Simulation summary

CuPt-ordered InGaP2 (space group R3m, no. 160) | r2SCAN+rVV10 | formation energy -0.39 eV per atom
monoclinic Mn-Pd-Cd compound MnPd5Cd2(001) slab (space group C2/m, no. 12) | RPBE (remark: on (001), next to Pd) | barrier to splitting gaseous H2S in RPBE 0.24 eV | transition-state energy for splitting H2S in RPBE 0.24 eV
tetragonal copper tin tungsten sulfide Cu6SnWS8 (space group P-4m2, no. 115) | r²SCAN | density 5.21 g/cm³ | energy above competing phases 51 meV/atom | cohesive energy 4.08 eV/atom [expt.: Cu6SnWS8 (kiddcreekite, cubic, F-43m): density 4.934 g/cm³ (calculated from X-ray cell)]
rhombohedral lead mercury ruthenium oxide Pb3HgRu4O14(10-11) slab (space group R-3m, no. 166) | r²SCAN | surface energy 0.90 J/m²
orthorhombic radium protactinium oxide Ra2Pa2O7 (space group Imma, no. 74) | r²SCAN | formation energy -3.63 eV per atom
rhombohedral Ni-Zn-Ga-Sn compound Ni8Zn3Ga3Sn10(0001) slab (space group R3m, no. 160), slab: large | r²SCAN | adsorption energy of H by r2SCAN 0.11 eV | adsorption energy of CO by r2SCAN -0.77 eV | adsorption energy of H less that of CO by r2SCAN 0.88 eV
Na7Ga9S16 (space group P1) | r2SCAN+rVV10 | shear modulus 18 GPa | Young's modulus 47 GPa
HfSn3O8 (space group Cmmm) | r²SCAN | formation energy -2.33 eV per atom
tetragonal Ag22Cu8TiTa8MoTe36Se4 (space group P-4, no. 81), neutral copper vacancy defect (v_{Cu}), Cu-rich regime | r2SCAN+rVV10 | formation energy 0.89 eV
Nd11Ni4In9 (space group Cmmm), (110) surface | r²SCAN (remark: on (110), with the saddle 1.07 eV below the gas) | barrier to splitting gaseous N2 in r2SCAN 0.00 eV
monoclinic potassium bismuth titanium oxide KBiTiO4 (space group P21/c, no. 14) | r2SCAN+rVV10 | density-of-states mass of the electrons 2.56 mₑ | density-of-states mass of the holes 4.88 mₑ | electrons' least distance to the next band, among the states near their edge 0.00 eV | electron mass in the lightest direction 0.71 mₑ | distance from the electrons' edge to the other spin's 0.00 eV | electrons' distance to the next band at their edge 0.00 eV
Co24Al5 (space group I-43m) | r²SCAN | volume 11.3 Å³ per atom
cubic platinum aluminum silicide PtAlSi (space group F-43m, no. 216) | r²SCAN | density 8.52 g/cm³ | energy above competing phases -30 meV/atom | cohesive energy 5.44 eV/atom | states at Fermi level 0.30 per eV per atom
Ni4Ga3Si (space group R3), (2-1-13) surface, no spin | r²SCAN | surface energy 1.61 J/m²
tetragonal zirconium nickel arsenide ZrNi4As2 (space group P42/mnm, no. 136), carbon interstitial (C_{i}) | r²SCAN | binding energy of one added C atom -2.35 eV | volume that one added C atom takes up 11.9 Å³ | change of the cell's net moment with one C atom added -3.56 μB
cubic zirconium cobalt antimonide Zr2CoSb2 (space group F-43m, no. 216) | r2SCAN, with faces that a learned potential relaxed and DFT didn't | formation energy of a 5 nm particle, from slabs that a learned potential relaxed and DFT didn't -0.401 eV per atom
monoclinic SrAgScTeO6 (space group Pc, no. 7) | the study of doping limits (r2SCAN, against HSE06's band edges) | p-type doping limit above the valence-band top 2.14 eV
orthorhombic titanium germanide TiGe (space group Pnma, no. 62), neutral titanium vacancy defect (v_{Ti}) | r²SCAN | change of the net moment by a vacancy 0.00 μB
rhombohedral thallium zirconium telluride Tl2Zr4Te5(0001) slab (space group R3m, no. 160) | r2SCAN+rVV10 | work function 2.87 eV
triclinic Li3As4O12(001) slab (space group P-1, no. 2) | HSE06, as a correction to r2SCAN+rVV10 | ionisation energy by HSE06 10.13 eV | electron affinity by HSE06 at the most stable face 8.17 eV
triclinic HfTeO5 (space group P-1, no. 2) | r²SCAN | net magnetic moment 0.00 μB per atom
hexagonal Ca-Ni-Pt compound CaNi5Pt42 (space group P-6m2, no. 187) | r²SCAN | volume 15.1 Å³ per atom
hexagonal iridium telluride IrTe (space group P63/mmc, no. 194) | r²SCAN | net magnetic moment 0.00 μB per atom
monoclinic Ba3La9O15N (space group Pm, no. 6) | HSE | calculated band gap 2.99 eV